Simulation summary

compound, space group, theory, remark, result
rhombohedral ordered In0.5Ga0.5Se, R3m, r²SCAN+rVV10, -, effective hole mass mh* along the direction of largest mass 1.71 mₑ; energy separation to the next band at the valence band maximum 0.95 eV; minimum energy separation to the next conduction band for states near the CBM 1.81 eV; minimum energy spacing between the highest and second-highest valence bands near the band edge 0.86 eV; mean in-plane effective mass of electrons me* 0.14 mₑ
K2PdCl4, P4/mmm, r²SCAN+rVV10, -, effective hole mass mh* along the direction of largest mass 24.12 mₑ; energy separation to the next band at the valence band maximum 0.41 eV; minimum energy separation to the next conduction band for states near the CBM 4.36 eV; minimum energy spacing between the highest and second-highest valence bands near the band edge 0.02 eV; maximum electron or hole effective mass over all directions 24.12 mₑ; heavier of the conduction- and valence-band DOS masses 6.12 mₑ
mullite-type Al4Bi2O9, -, r2SCAN, -, effective hole mass mh* along the direction of largest mass 5.29 mₑ; energy separation to the next band at the valence band maximum 0.28 eV; minimum energy separation to the next conduction band for states near the CBM 0.86 eV; minimum energy spacing between the highest and second-highest valence bands near the band edge 0.06 eV; splitting between the spin-up and spin-down conduction band minima 0.00 eV; energy separation between the VBM and the opposite-spin valence band edge 0.00 eV
cubic Br6Cs2PbSn, Fm-3m, r²SCAN+rVV10, -, effective hole mass mh* along the direction of largest mass 0.12 mₑ; energy separation to the next band at the valence band maximum 2.49 eV; minimum energy separation to the next conduction band for states near the CBM 0.00 eV; minimum energy spacing between the highest and second-highest valence bands near the band edge 2.39 eV
orthorhombic InOI (indium oxyiodide), Pca2_1, r2SCAN, -, effective hole mass mh* along the direction of largest mass 17.35 mₑ; energy separation to the next band at the valence band maximum 0.30 eV; minimum energy separation to the next conduction band for states near the CBM 1.87 eV; minimum energy spacing between the highest and second-highest valence bands near the band edge 0.20 eV; splitting between the spin-up and spin-down conduction band minima 0.00 eV; energy separation between the VBM and the opposite-spin valence band edge 0.00 eV
CaHI, P4/nmm, r²SCAN+rVV10, -, effective hole mass mh* along the direction of largest mass 2.23 mₑ; hole density-of-states effective mass 1.11 mₑ; energy separation to the next band at the valence band maximum 0.45 eV; minimum energy spacing between the highest and second-highest valence bands near the band edge 0.33 eV
tetragonal Br4I2Rb2Sn, I4/m, r²SCAN+rVV10, -, effective hole mass mh* along the direction of largest mass 2.79 mₑ; energy separation to the next band at the valence band maximum 0.00 eV; minimum energy separation to the next conduction band for states near the CBM 3.74 eV; minimum energy spacing between the highest and second-highest valence bands near the band edge 0.00 eV; splitting between the spin-up and spin-down conduction band minima 0.00 eV; energy separation between the VBM and the opposite-spin valence band edge 0.00 eV
rhombohedral TlBiS2 (thallium bismuth sulfide), R-3m, r²SCAN+rVV10, -, effective hole mass mh* along the direction of largest mass 0.33 mₑ; energy separation to the next band at the valence band maximum 1.79 eV; minimum energy separation to the next conduction band for states near the CBM 1.35 eV; minimum energy spacing between the highest and second-highest valence bands near the band edge 1.68 eV
triclinic FeGaIn2Se4, P1, r²SCAN+rVV10, -, effective hole mass mh* along the direction of largest mass 3.45 mₑ; energy separation to the next band at the valence band maximum 0.68 eV; minimum energy separation to the next conduction band for states near the CBM 0.02 eV; minimum energy spacing between the highest and second-highest valence bands near the band edge 0.48 eV
SrSiN2, P21/c, r2SCAN, -, effective hole mass mh* along the direction of largest mass 7.59 mₑ; energy separation to the next band at the valence band maximum 0.31 eV; minimum same-k energy spacing from the lowest conduction band to the next near the conduction band minimum 0.49 eV; minimum energy spacing between the highest and second-highest valence bands near the band edge 0.13 eV
orthorhombic BeCuKSe4Si, Ama2, r²SCAN+rVV10, or more, effective hole mass mh* along the direction of largest mass 50 mₑ
cubic Bi12O20Sn, I23, r2SCAN, -, effective hole mass mh* along the direction of largest mass 1.35 mₑ; energy separation to the next band at the valence band maximum 0.00 eV; minimum energy separation to the next conduction band for states near the CBM 0.00 eV; minimum energy spacing between the highest and second-highest valence bands near the band edge 0.00 eV; splitting between the spin-up and spin-down conduction band minima 0.00 eV; energy separation between the VBM and the opposite-spin valence band edge 0.00 eV
orthorhombic BrSeY, Pmmn, r²SCAN+rVV10, or more, effective hole mass mh* along the direction of largest mass 50 mₑ
tetragonal CdHg2I2Se2, P-4m2, r²SCAN+rVV10, -, effective hole mass mh* along the direction of largest mass 1.09 mₑ; energy separation to the next band at the valence band maximum 0.00 eV; minimum energy separation to the next conduction band for states near the CBM 1.76 eV; minimum energy spacing between the highest and second-highest valence bands near the band edge 0.00 eV; splitting between the spin-up and spin-down conduction band minima 0.00 eV; energy separation between the VBM and the opposite-spin valence band edge 0.00 eV
cubic AuCs2I6Lu, Fm-3m, r²SCAN+rVV10, -, effective hole mass mh* along the direction of largest mass 0.62 mₑ; energy separation to the next band at the valence band maximum 0.00 eV; minimum energy separation to the next conduction band for states near the CBM 1.99 eV; minimum energy spacing between the highest and second-highest valence bands near the band edge 0.00 eV
trigonal AsITe, P3m1, r2SCAN, -, effective hole mass mh* along the direction of largest mass 0.77 mₑ; energy separation to the next band at the valence band maximum 0.74 eV; minimum energy separation to the next conduction band for states near the CBM 0.26 eV; minimum energy spacing between the highest and second-highest valence bands near the band edge 0.61 eV; r2SCAN mean in-plane electron effective mass me* 0.49 mₑ